BiGeSbO5 [Cc] by r2SCAN+rVV10 -> bulk modulus K 79 GPa
ordered ZnHf0.5Ti0.5N2 [Pc] by r2SCAN meta-GGA -> bulk modulus K 184 GPa
MnNbTe [F-43m] by r2SCAN+rVV10 -> bulk modulus K 179 GPa
LiGe3Te4 [Pm-3m] by r2SCAN+rVV10 -> bulk modulus K 53 GPa